Computed values

1. Ta3TiMo5 (space group Cm): SCAN+rVV10 (remark: doubtful: it includes the strain energy of another functional's geometry) mixing enthalpy with respect to Fmmm Ti4Mo5 and Fmmm Ta4Mo5 -1.533 meV per atom